{"formula": "Fe2TiO5", "sg": "C2/c", "case": "(100) surface, ending in O over Fe, O and TiO", "xc": "r²SCAN+U", "filled surface states above valence top [eV]": 0.19, "tensile surface stress averaged over directions [N/m]": -0.4}